DFT results

Q: What does HSE give for Cs2PbBr2F2 (I4/mmm)?
A: The calculated electronic band gap is 4.21 eV.